RbSi [P-43n] by r2SCAN meta-GGA => mean Rb Bader volume 32.0 Å3, mean Si Bader volume 38.0 Å3
Na3Sr2PaO6 (sodium strontium protactinium oxide) [C2/m, No. 12] by r2SCAN meta-GGA => E_f -2.82 eV atom⁻¹